Calculated properties

Q: What does DFT (r2SCAN) give for the (112̄3) face of rhombohedral TiTaRe₂ (R3̄m)?
A: The surface energy is 3.54 J/m2.

Q: What does DFT (PBEsol) give for the (010) surface of NaTlS (Pnma)?
A: The surface energy is 0.25 J/m2.

Q: What does r2SCAN+rVV10 give for the (132) surface of Cd4BeTe5 (I-4)?
A: The surface energy is 0.40 J/m2.

Task: estimate the r2SCAN+rVV10 result for the (101) surface of LiAgGa2S4 (I-4).
Answer: surface energy 0.66 J/m2

Q: What does DFT (r2SCAN) give for the (110) face of tetragonal Tl₂ZnSiTe₄ (I4̄2m)?
A: The surface energy is 0.15 J/m2.

Task: estimate the DFT (r2SCAN) result for the (112) face of tetragonal BiSn₄PTe₄ (I4/m).
Answer: surface energy 0.22 J/m2

Task: estimate the r2SCAN+rVV10 result for the (112) surface of Sn6As7P (C2) (remark: may be polar).
Answer: surface energy 0.76 J/m2

Task: estimate the r2SCAN+U result for the (101̄0) face of hexagonal LiAgCo₂O₄ (P6₃/mmc) (without spin polarization).
Answer: surface energy 1.51 J/m2

Task: estimate the DFT (r2SCAN) result for the (011) face of orthorhombic HfVMo (Imma).
Answer: surface energy 2.77 J/m2

Task: estimate the DFT (r2SCAN) result for the (103) face of tetragonal Sc₄Ru₂ZnAl (P4/mmm).
Answer: surface energy 1.67 J/m2

Q: What does DFT (r2SCAN) give for the (101̄7) face of rhombohedral Bi₂TeF₄ (R3̄m)?
A: The surface energy is 0.23 J/m2.

Task: estimate the r2SCAN+rVV10 result for the (010) face of orthorhombic YGe₂Si (Cmcm).
Answer: surface energy 0.83 J/m2

Q: What does r2SCAN+rVV10 give for the (102̄) face of monoclinic CsWOF₆ (Cm)?
A: The surface energy is 0.23 J/m2.

Q: What does DFT (r2SCAN) give for the (110) surface of K3WN3 (C2/m)?
A: The surface energy is 0.43 J/m2.

Q: What does r2SCAN+rVV10 give for the (211) surface of CsRbCdSnTe4 (P-42c)?
A: The surface energy is 0.36 J/m2.

Task: estimate the DFT (PBEsol) result for the (210) face of cubic Cs₂HgCdF₆ (Fm3̄m).
Answer: surface energy 0.36 J/m2

Task: estimate the DFT (r2SCAN) result for the (101) face of orthorhombic ReMnB₄ (Pmmn).
Answer: surface energy 2.96 J/m2

Q: What does DFT (r2SCAN) give for the (110) face of orthorhombic Tl₂Ta₃NbO₁₁ (C222₁)?
A: The surface energy is 0.79 J/m2.

Q: What does DFT (r2SCAN) give for the (101) face of monoclinic Ca₂Pd₂Sn (C2/c)?
A: The surface energy is 0.83 J/m2.

Task: estimate the r2SCAN+rVV10 result for the (102) face of orthorhombic NaAlSb₄ (Pnma) (remark: perhaps lowered by a distortion).
Answer: surface energy 0.60 J/m2

Task: estimate the DFT (r2SCAN) result for the (011) surface of Sr4Ag2HgCd3V6O24 (C2/c).
Answer: surface energy 0.83 J/m2

Q: What does DFT (r2SCAN) give for the (121) face of orthorhombic TiCoB₄ (Pbam) (without spin polarization)?
A: The surface energy is 2.36 J/m2.

Task: estimate the DFT (r2SCAN) result for the (100) face of triclinic Zr₈O₁₅ (P1) (remark: may be polar).
Answer: surface energy 1.12 J/m2

Q: What does DFT (r2SCAN) give for the (101) face of monoclinic Ti₃SnO₈ (Pm)?
A: The surface energy is 0.80 J/m2.

Task: estimate the DFT (r2SCAN) result for the (110) surface of AlSiO2N (Cc).
Answer: surface energy 1.58 J/m2

Q: What does DFT (r2SCAN) give for the (210) face of cubic NbMo (Pm3̄m)?
A: The surface energy is 3.09 J/m2.

Q: What does r2SCAN+rVV10 give for the (0001) face of rhombohedral CaGa₂Te₂S₂ (R3̄m)?
A: The surface energy is 0.12 J/m2.

Q: What does DFT (r2SCAN) give for the (101) face of orthorhombic IrAlSi (Cmce)?
A: The surface energy is 1.59 J/m2.

Q: What does DFT (r2SCAN) give for the (213̄0) face of hexagonal CsSnBi (P6₃mc)?
A: The surface energy is 0.33 J/m2.

Task: estimate the DFT (r2SCAN) result for the (100) face of orthorhombic SrIr₂O₄ (Pnma) (remark: may be polar).
Answer: surface energy 1.39 J/m2

Q: What does r2SCAN+rVV10 give for the (0001) face of rhombohedral MgSi₂P₂Cl₂ (R3̄m)?
A: The surface energy is 0.10 J/m2.

Task: estimate the r2SCAN+rVV10 result for the (201̄) face of monoclinic Cs₄BeBiAs (P2₁/m).
Answer: surface energy 0.22 J/m2